- a-InGaO (In:Ga = 1:1), O atom (of a hydroxyl; neighbours Ga at 1.96 Å (which has 5 O), In at 2.09 Å (6 O); H at 1.008 Å; 1.01 Å from the defect) at interstitial H (charge +1; as a hydroxyl; nearest metals Ga at 2.5 Å, Ga at 2.7 Å, In at 2.7 Å, In at 2.7 Å and Ga at 2.8 Å): HSE06 ΔSCF on r2SCAN geometries (remark: a learned potential made the glass; without the cell's charged background, about 0.2 eV higher per unit of positive charge) O 1s BE shift vs. mean O BE of the defect-free film 1.12 eV
- amorphous InGaZnO4, O atom (of a hydroxyl; neighbours In at 2.18 Å (which has 5 O), In at 2.23 Å (6 O), In at 2.52 Å (6 O); H at 0.970 Å; 0.97 Å from the defect) at interstitial H (charge +1; as a hydroxyl; nearest metals In at 2.6 Å, In at 2.6 Å, In at 2.8 Å, Ga at 3.3 Å and In at 3.3 Å): r2SCAN ΔSCF (remark: a learned potential made the glass; without the cell's charged background, about 0.2 eV higher per unit of positive charge) O 1s BE shift vs. mean O BE of the defect-free film 1.85 eV
- amorphous SiO2 with 4.1 OH per nm², O atom (in a molecule with no bond to the surface; bonded to C; accepting 2 H bonds from O) of intact adsorbed tBuCOOH, coverage 0.69 per nm²: r2SCAN ΔSCF on r2SCAN+rVV10 geometries (remark: not checked against measurements; one small patch, and a learned potential made the glass; the surface is metastable, as it has a lower form) core-level O 1s binding-energy shift (relative to O bonded to C in gaseous tBuCOOH) 0.27 eV, initial-state part of the O 1s shift (relative to O bonded to C in gaseous tBuCOOH) 1.22 eV, final-state (screening) part of the O 1s shift (relative to O bonded to C in gaseous tBuCOOH) -0.95 eV
- clean Cu(111), O atom (bonded to Mo) of intact adsorbed MoOCl4, adsorbate coverage of 1.14 per nm²: PBEsol ΔSCF on r2SCAN+rVV10 geometries (remark: not checked against measurements; at best metastable, as a reacted form is lower; a charge-transfer final state, so the main line may lie higher) O 1s binding energy shift relative to O bonded to Mo in gas-phase MoOCl₄ (work function of the adsorbate-free surface added) -3.14 eV